Computed values

tetragonal AuCu2GaS4 (gold copper gallium sulfide) (I-42m) (+2% biaxial strain in the (001) plane) was studied in AM05, where its average DOS within approximately ±0.2 eV of the Fermi level equals 0.632 states/eV per atom.

Within HSE, trigonal CaSn2Te3 (calcium tin telluride) (P-3m1) is found to have a volume per atom of 33 Å^3/atom.

Within SevenNet-l3i5 (machine-learned potential), tetragonal MnNi6Cd intermetallic (P4/mmm) is found to have a ΔE_f of 0.0 eV per atom.

Within MACE-MPA-0 (machine-learned potential), CoPtPdCu (F-43m) is found to have an elastic stiffness c11 of 159.9 GPa, an elastic stiffness c12 of 195.6 GPa and an elastic stiffness c44 of 104.4 GPa.